Simulation summary

EAM (force field) gives CoCu6 (space group C2/m) a B_0 of 133 GPa. r²SCAN predicts that YSi3 (space group I4/mmm) has a B_0 of 92 GPa.